1. 4H polytype of SiC (P6₃mc) in which boron occupies 1.56% of the silicon sites (7.6×10²⁰ dopants per cm³), neutral dopant in a periodic supercell, hexagonal site with 4 C neighbors, undoped r2SCAN lattice parameters, 3m site symmetry, without SOC: HSE06 on r2SCAN geometries (remark: not checked against measurements; another form is close in energy, and other methods may prefer it) dopant scattering potential for holes (rms matrix element times cell volume, between states 0.59 Å⁻¹ apart and 0.14 eV from the band edge) 90 eV Å³
2. F-43m phase of SiGe with B-for-Ge substitution at 6.25% of the Ge positions (doping level 1.5×10²¹ cm⁻³), ordered-alloy model without spin-orbit coupling, periodic arrangement of neutral dopant atoms, undoped bulk r2SCAN cell dimensions: TASK on r2SCAN geometries (remark: not checked against measurements) dopant scattering potential for holes (rms matrix element times cell volume, between states 0.80 Å⁻¹ apart and 0.36 eV from the band edge) 24 eV Å³
3. In-substituted Si₃Ge (P-4m2, 2.08% of Si atoms replaced, dopant density 7.5×10²⁰ cm⁻³), ordered alloy, periodic array of neutral dopants, site beside 2 Si and 2 Ge, at the undoped r2SCAN lattice, site symmetry mm2, no spin-orbit coupling: TASK on r2SCAN geometries (remark: not checked against measurements; another form is close in energy, and other methods may prefer it) dopant scattering potential for holes (rms matrix element times cell volume, between states 0.57 Å⁻¹ apart and 0.32 eV from the band edge) 150 eV Å³
4. 4H-SiC:Ga (P63mc, [Ga] = 1.3×10²¹ cm⁻³, 2.78% of Si sites), neutral dopant in a periodic supercell, hexagonal site with 4 C neighbors, undoped r2SCAN lattice parameters, 3m site symmetry, without SOC: LAK on r2SCAN geometries (remark: not checked against measurements; another form is close in energy, and other methods may prefer it) dopant scattering potential for holes (rms matrix element times cell volume, between states 0.79 Å⁻¹ apart and 0.27 eV from the band edge) 99 eV Å³
5. 3C-SiC (F-43m) with B on 3.7% of the Si sites (1.8×10²¹ cm⁻³), periodic array of neutral dopants, at the undoped r2SCAN lattice, no spin-orbit coupling: LAK on r2SCAN geometries (remark: not checked against measurements) dopant scattering potential for holes (rms matrix element times cell volume, between states 0.83 Å⁻¹ apart and 0.26 eV from the band edge) 15 eV Å³
6. In-doped 3C-SiC (F-43m) with 3.7% of the C sites substituted (1.8×10²¹ cm⁻³), without spin-orbit coupling, periodic arrangement of neutral dopant atoms, undoped bulk r2SCAN cell dimensions: HSE06 on r2SCAN geometries (remark: not checked against measurements) dopant scattering potential for holes (rms matrix element times cell volume, between states 0.83 Å⁻¹ apart and 0.26 eV from the band edge) 26 eV Å³
7. silicon (space group Fd-3m) substitutionally doped with aluminum to 9.2×10²⁰ atoms/cm³ (1.85 atomic percent), without spin-orbit coupling, periodic arrangement of neutral dopant atoms, undoped bulk r2SCAN cell dimensions: HSE06 on r2SCAN geometries (remark: not checked against measurements) dopant scattering potential for holes (rms matrix element times cell volume, between states 0.67 Å⁻¹ apart and 0.38 eV from the band edge) 48 eV Å³
8. F-43m GaAs containing 6.9×10²⁰ cm⁻³ of Si_As defects (3.12% of As sites), without spin-orbit coupling, periodic arrangement of neutral dopant atoms, undoped bulk r2SCAN cell dimensions: DFT (r2SCAN) (remark: not checked against measurements) dopant scattering potential for holes (rms matrix element times cell volume, between states 0.55 Å⁻¹ apart and 0.27 eV from the band edge) 59 eV Å³
9. germanium (space group Fd-3m) substitutionally doped with indium to 6.8×10²⁰ atoms/cm³ (1.56 atomic percent), periodically repeated neutral dopants, lattice constants fixed at the undoped r2SCAN values, no SOC, L-point conduction band edge: TASK on r2SCAN geometries (remark: not checked against measurements) dopant scattering potential for holes (rms matrix element times cell volume, between states 0.55 Å⁻¹ apart and 0.38 eV from the band edge) 100 eV Å³
10. 2H-MoS₂ (P63/mmc) substitutionally doped with tantalum to 7.7×10²⁰ cm⁻³ (4.17% of the molybdenum sites), layered bulk, periodic dopants (q = 0), undoped r2SCAN+rVV10 cell, w/o SOC: LAK on r2SCAN+rVV10 geometries (remark: not checked against measurements) dopant scattering potential for holes (rms matrix element times cell volume, between states 0.66 Å⁻¹ apart and 0.62 eV from the band edge) 89 eV Å³
11. In-doped Si₃Ge (P-4m2, 1.5×10²¹ cm⁻³, 12.5% of Ge sites substituted), ordered-alloy model without spin-orbit coupling, periodic arrangement of neutral dopant atoms, undoped bulk r2SCAN cell dimensions: HSE06 on r2SCAN geometries (remark: not checked against measurements) dopant scattering potential for holes (rms matrix element times cell volume, between states 0.81 Å⁻¹ apart and 0.34 eV from the band edge) 150 eV Å³
12. F-43m phase of SiGe with B-for-Si substitution at 6.25% of the Si positions (doping level 1.5×10²¹ cm⁻³), ordered-alloy model without spin-orbit coupling, periodic arrangement of neutral dopant atoms, undoped bulk r2SCAN cell dimensions: LAK on r2SCAN geometries (remark: not checked against measurements) dopant scattering potential for holes (rms matrix element times cell volume, between states 0.80 Å⁻¹ apart and 0.36 eV from the band edge) 5 eV Å³
13. SiGe (F-43m) with Al on 6.25% of the Ge sites (1.5×10²¹ cm⁻³), ordered alloy, periodic array of neutral dopants, at the undoped r2SCAN lattice, no spin-orbit coupling: LAK on r2SCAN geometries (remark: not checked against measurements) dopant scattering potential for holes (rms matrix element times cell volume, between states 0.80 Å⁻¹ apart and 0.36 eV from the band edge) 85 eV Å³
14. F-43m SiGe containing 8.7×10²⁰ cm⁻³ of B_Ge defects (3.7% of Ge sites), ordered-alloy model without spin-orbit coupling, periodic arrangement of neutral dopant atoms, undoped bulk r2SCAN cell dimensions: TASK on r2SCAN geometries (remark: not checked against measurements) dopant scattering potential for holes (rms matrix element times cell volume, between states 0.65 Å⁻¹ apart and 0.43 eV from the band edge) 11 eV Å³
15. B-doped 3C-SiC (F-43m) with 3.12% of the C sites substituted (1.5×10²¹ cm⁻³), without spin-orbit coupling, periodic arrangement of neutral dopant atoms, undoped bulk r2SCAN cell dimensions: DFT (r2SCAN) (remark: not checked against measurements) dopant scattering potential for holes (rms matrix element times cell volume, between states 0.72 Å⁻¹ apart and 0.16 eV from the band edge) 76 eV Å³
16. 4H-SiC:B (P63mc, [B] = 1.3×10²¹ cm⁻³, 2.78% of Si sites), neutral dopant in a periodic supercell, hexagonal site with 4 C neighbors, undoped r2SCAN lattice parameters, 3m site symmetry, without SOC: DFT (r2SCAN) (remark: not checked against measurements; another form is close in energy, and other methods may prefer it) dopant scattering potential for holes (rms matrix element times cell volume, between states 0.79 Å⁻¹ apart and 0.27 eV from the band edge) 55 eV Å³